platinum diphosphide (100) (Pa-3) deposited on strontium disulfide (112) (I4/mcm)
functional: r²SCAN+rVV10
W$_{sep}$: 0.917 J m-2
shortest interatomic distance across the interface: 2.24 angstrom
interface dipole: 2.03 eV